Computed values

| formula | space group | case | theory | result |
|---|---|---|---|---|
| Sc6Ge2PTe3 | C2/m | (010) facet, film thickness 11.8 Å | r2SCAN+D3(BJ)-ATM+SOC | DOS within ~0.2 eV of E_F 0.383 states/eV per atom |
| ZrCoSi | Pnma | (001) facet, film thickness 7.0 Å | r²SCAN | specific surface energy 2.7 J m⁻² |